formula & symmetry & method & mass per unit volume [g/cc] & energy relative to competing phases [meV/atom] & cohesive energy [eV atom⁻¹] \\
\hline
K2TaSbO6 & P23 & r²SCAN & 5.26 & 33 & 5.25 \\